Computed values

Sr₂SiSe₂S₂ in P2₁/m was studied in r2SCAN+rVV10, where its distance to the next valence band equals 0.45 eV.
francium sodium telluride (FrNaTe) in P4/nmm was studied in r2SCAN+rVV10, where its distance to the next valence band equals 0.00 eV.
yttrium niobium oxide (Y₃NbO₇) in C222₁ was studied in DFT-r2SCAN, where its distance to the next valence band equals 0.08 eV.
Within DFT-r2SCAN, BaHg2ZnF8 in P2/m is found to have a distance to the next valence band of 0.20 eV.
Within DFT-r2SCAN, TlPmS₂O₈ in C2/m is found to have a distance to the next valence band of 0.03 eV.
UBa₂Na₂O₂S₄ in P1̄ was studied in DFT-r2SCAN, where its distance to the next valence band equals 0.05 eV.
Within DFT-r2SCAN, Na2Tl2PtO6 in C2/m is found to have a distance to the next valence band of 0.00 eV.
C₁₀H₁₃N₃O₇ in P2₁ was studied in r2SCAN+rVV10, where its distance to the next valence band equals 0.00 eV.